SrLa2O2F4 (space group I4/mmm) by GW (G0W0 from HSE06) → theoretical energy band gap 5.32 eV